First-principles data

Task: estimate the DFT-r2SCAN result for a neutral W-on-Nb antisite in TaNb2W4Mo in Pmmm (32-atom cell).
Answer: density of states within about 0.4 eV of the Fermi level 0.477 states/eV per atom

Task: estimate the DFT-PBEsol result for CuNpRbS$_{3}$ in Cmcm.
Answer: density of states within about 0.4 eV of the Fermi level 1.000 states/eV per atom, spin polarisation near the Fermi level 99.99 % and largest spin moment on one atom 2.925 μB